Simulation summary

Within r2SCAN+rVV10 with HSE06 band edges, cubic BaO(100) covered by cubic Ge(100) is found to have a valence offset (film less substrate) of 3.15 eV and a conduction offset (film less substrate) of 0.592 eV.

Within r2SCAN+rVV10 with HSE06 band edges, P-1 CaGe2O5(100) on I-42d SiO2(110) is found to have a valence offset (film less substrate) of 1.70 eV and a conduction offset (film less substrate) of -1.46 eV.

Within r2SCAN+rVV10 with HSE06 band edges, cubic Si(100) covered by orthorhombic Cs₂Se₃(010) is found to have a valence offset (film less substrate) of -1.07 eV and a conduction offset (film less substrate) of -0.549 eV.

Within r2SCAN+rVV10 with HSE06 band edges, hexagonal InN(112̄0) covered by cubic GaAs(110) is found to have a valence offset (film less substrate) of 0.731 eV and a conduction offset (film less substrate) of 1.35 eV. Experiment gives the interface of InN with GaAs a valence band offset of 0.94 eV (in size, (111) face, InN on GaAs(111), type II, photoemission) and a conduction band offset of 1.66 eV (in size, (111) face, InN on GaAs(111), type II, photoemission).

Within r2SCAN+rVV10 with HSE06 band edges, rhombohedral RbTbSe₂(101̄4) covered by cubic CdSe(110) (remark: 4f levels left out) is found to have a valence offset (film less substrate) of -0.0236 eV and a conduction offset (film less substrate) of -1.17 eV.

Within r2SCAN+rVV10 with HSE06 band edges, InSe(0001) (P6̄m2) covered by rosiaite-type PbSb₂O₆(112̄0) is found to have a valence offset (film less substrate) of -1.54 eV and a conduction offset (film less substrate) of 0.570 eV.

tetragonal SnO₂(101) covered by rhombohedral KBrO₃(112̄0) was studied in r2SCAN+rVV10 with HSE06 band edges, where its valence offset (film less substrate) equals -0.142 eV and its conduction offset (film less substrate) equals 1.79 eV.

zircon-type ZrSiO₄(100) covered by orthorhombic SrH₂(001) was studied in r2SCAN+rVV10 with HSE06 band edges, where its valence offset (film less substrate) equals 2.58 eV and its conduction offset (film less substrate) equals 0.304 eV.

Within r2SCAN+rVV10 with HSE06 band edges, B1 MgO(100) covered by cubic ZnTe(110) is found to have a valence offset (film less substrate) of 1.17 eV and a conduction offset (film less substrate) of -3.49 eV.

Within r2SCAN+rVV10 with HSE06 band edges, P2/c NiWO4(010) on P41212 TeO2(101) is found to have a valence offset (film less substrate) of 0.101 eV and a conduction offset (film less substrate) of -0.138 eV.

Within r2SCAN+rVV10 with HSE06 band edges, rhombohedral Bi₂Te₃(0001) covered by trigonal Ag₂BaS₂(0001) is found to have a valence offset (film less substrate) of 0.270 eV and a conduction offset (film less substrate) of 1.99 eV.

P42/nmc HfO2(001) on P-3m1 Ge2Sb2Te5(0001), fit 2 was studied in r2SCAN+rVV10 with HSE06 band edges, where its valence offset (film less substrate) equals -4.00 eV and its conduction offset (film less substrate) equals 1.97 eV.

hexagonal MoTe₂(0001) covered by orthorhombic MgB₇(001) was studied in r2SCAN+rVV10 with HSE06 band edges, where its valence offset (film less substrate) equals -0.807 eV and its conduction offset (film less substrate) equals 0.138 eV.

Within r2SCAN+rVV10 with HSE06 band edges, hexagonal WSe₂(0001) covered by tetragonal CdSnAs₂(110) is found to have a valence offset (film less substrate) of 0.0613 eV and a conduction offset (film less substrate) of -1.16 eV.

tetragonal SnO₂(110) covered by monoclinic Y₂Si₂O₇(010) was studied in r2SCAN+rVV10 with HSE06 band edges, where its valence offset (film less substrate) equals 0.370 eV and its conduction offset (film less substrate) equals 4.14 eV.

tetragonal AuI(001) covered by B1 KI(100) was studied in r2SCAN+rVV10 with HSE06 band edges, where its valence offset (film less substrate) equals -0.694 eV and its conduction offset (film less substrate) equals 1.92 eV.

Within r2SCAN+rVV10 with HSE06 band edges, rhombohedral RbDyO₂(0001) covered by trigonal HfS₂(0001) (remark: 4f levels left out) is found to have a valence offset (film less substrate) of -0.382 eV and a conduction offset (film less substrate) of -3.57 eV.

Within r2SCAN+rVV10 with HSE06 band edges, Fdd2 Ag2O3(010) on P-1 HfZrO4(001) [baddeleyite (001)] is found to have a valence offset (film less substrate) of 0.138 eV and a conduction offset (film less substrate) of -3.53 eV.

Within r2SCAN+rVV10 with HSE06 band edges, rhombohedral AgScO₂(0001) covered by tetragonal Cu₂CdSiTe₄(103) is found to have a valence offset (film less substrate) of 0.764 eV and a conduction offset (film less substrate) of -1.62 eV.

rhombohedral Al₂O₃(011̄2) covered by orthorhombic MgTi₂O₅(001), lattice match 2 was studied in r2SCAN+rVV10 with HSE06 band edges, where its valence offset (film less substrate) equals 0.361 eV and its conduction offset (film less substrate) equals -3.39 eV.

Within r2SCAN+rVV10 with HSE06 band edges, orthorhombic Zn₂SnO₄(010) [spinel (110)] covered by monoclinic TiS₃(001) is found to have a valence offset (film less substrate) of 0.381 eV and a conduction offset (film less substrate) of -1.35 eV.

cubic MgS(100) covered by cubic PrN(100) was studied in r2SCAN+rVV10 with HSE06 band edges (remark: 4f levels left out), where its valence offset (film less substrate) equals 0.721 eV and its conduction offset (film less substrate) equals -2.70 eV.

Within r2SCAN+rVV10 with HSE06 band edges, t-HfO₂(001) covered by rhombohedral ZnGeO₃(0001) is found to have a valence offset (film less substrate) of 1.27 eV and a conduction offset (film less substrate) of -0.569 eV.

monoclinic SrBi₂O₄(100) covered by hexagonal BN(0001) was studied in r2SCAN+rVV10 with HSE06 band edges, where its valence offset (film less substrate) equals -1.10 eV and its conduction offset (film less substrate) equals 0.886 eV.